## Mg14GaSn [P-6m2], neutral Mg interstitial, 32-atom cell
HSE06 hybrid DFT results
average DOS within approximately ±0.4 eV of the Fermi level: 0.345 states/eV per atom